Calculated properties

alpha-NaAlO₂ by r²SCAN → formation energy -2.81 eV per atom [observed: NaAlO2 (Pna21): formation enthalpy = -1137.3 kJ/mol (298 K)]
Mg2 S2 Te1 Zn1 in Cmc2₁, no. 36 by r²SCAN → volume 24.7 Å³ per atom
K2 Sb2 Te2 Ti3 in P-3m1, no. 164 by r2SCAN+rVV10 (remark: the magnetic order is undecided) → largest atomic moment 0.66 μB, magnetisation 0.05 T, size of the spin polarisation at Fermi level 51 %, lead of parallel spins over the best other order 0.0 meV per magnetic atom
Er-Sc-Bi compound ErScBi₂ in P-3m1, no. 164, (10-10) surface by RPBE (remark: on (10−10), N next to Er and Sc, H to Bi and Sc) → barrier to splitting gaseous NH3 in RPBE 0.28 eV, barrier to splitting adsorbed NH3 in RPBE 1.18 eV, transition-state energy for splitting NH3 in RPBE 0.28 eV